{"formula": "δ-MoN", "sg": "P63mc", "case": "neutral O interstitial, 32-atom cell", "xc": "LDA", "DOS near E_F (about ±0.4 eV) [states/eV per atom]": 0.443}
{"formula": "MgZn5O6", "sg": "P3m1", "case": "N substituting for O (site 3 of 6), 5.56% N", "xc": "PBEsol", "total spin moment per cell [Bohr magnetons]": 0.997, "highest spin magnetic moment among all atomic sites [Bohr magnetons]": 0.412}
{"formula": "monoclinic NbAs₂(010)", "sg": "C2/m, No. 12", "case": "6.8 Å film", "xc": "PBEsol", "remark": "doubtful: it includes the strain energy of another functional's geometry", "surface energy σ [J m-2]": 1.80}
{"formula": "trigonal Ca₃Zn₆As₃BiP₂", "sg": "P31m, No. 157", "xc": "optB88-vdW", "remark": "doubtful: it includes the strain energy of another functional's geometry", "heat of formation [eV atom⁻¹]": -0.61}
{"formula": "HfSSe", "sg": "R3m", "xc": "PBE+D3(BJ)", "length of lattice vector a [angstrom]": 3.562, "unit-cell edge length c [angstrom]": 18.56, "mass per unit volume [g cm⁻³]": 7.073, "mean nearest-neighbor separation [angstrom]": 2.595, "mean interlayer d-spacing [angstrom]": 6.185}
{"formula": "CsCl-type BeCo(110)", "case": "5.5 Å film", "xc": "PBEsol", "net magnetization [μB/atom]": 0.37}
{"formula": "Al2Se3", "sg": "R3", "case": "neutral Se interstitial, 30-atom cell", "xc": "AM05", "calculated width of the largest electronic gap close to E_F [eV]": 0.415, "calculated highest occupied to lowest unoccupied eigenvalue gap [eV]": 0.415, "experimental value": "undoped Al2Se3 (defect wurtzite, P63mc): band gap = 3.1 eV (300 K)"}
{"formula": "monoclinic Co₃Ni₂(001)", "sg": "C2/m, No. 12", "case": "3.9 Å film", "xc": "r2SCAN", "remark": "doubtful: it includes the strain energy of another functional's geometry", "surface energy σ [J m-2]": 2.75}
{"formula": "GeSb2STe3", "sg": "R3m", "case": "sheet, 1 layer", "xc": "rev-vdW-DF2", "remark": "doubtful", "conduction band minimum below the vacuum level [eV]": 4.43}
{"formula": "cubic Al₂Ti(111)", "sg": "Fm3̄m, No. 225", "case": "10.7 Å film", "xc": "MACE-MPA-0 (machine-learned potential)", "remark": "doubtful: the cells may differ in a second way, such as a distortion that only some of them made, so their differences needn't come from the stated change", "surface energy σ [J m-2]": 0.47}
{"formula": "monoclinic PbGeS₃", "sg": "P2₁/c, No. 14", "case": "freestanding sheet, 2 layers", "xc": "rev-vdW-DF2", "ionization potential (IP) [eV]": 6.09}
{"formula": "AlBNP", "sg": "P-6m2", "xc": "PBE+D3(BJ)", "calculated width of the largest electronic gap close to E_F [eV]": 0.569, "calculated highest occupied to lowest unoccupied eigenvalue gap [eV]": 0.569}